First-principles data

HfGeBr6 in R3 / HSE06+D3 / heat of formation: -1.2 eV/atom